## Ge2Ru2Tm (#139)
r2SCAN results
electronic density of states at the Fermi level N(E_F): 0.43 per eV per atom

## Ir3RuSi4Zr2 (#115)
r2SCAN results
electronic density of states at the Fermi level N(E_F): 0.40 per eV per atom